Simulation summary

1. orthorhombic Sr₆SbSe₄ in Cmcm: r2SCAN+rVV10 Vzz(Sb) -14.2 ×10²¹ V/m², η of the EFG at Sb 0.81, Sb quadrupolar coupling constant CQ (absolute value) 186 MHz, highest ν_NQR(Sb) 50.7 MHz
2. tetragonal Ba₂YWO₆ in P4₂/m: r2SCAN+U shifted to the HSE06 gap calculated absorption edge offset above Eg 0.76 eV, direct absorption onset at α = 10 μm⁻¹ 1.62 eV, direct-transition absorption coefficient α(589 nm) 0.23 per μm, ideal solar cell efficiency for a 0.5 μm thick absorber with direct absorption only 7.1 %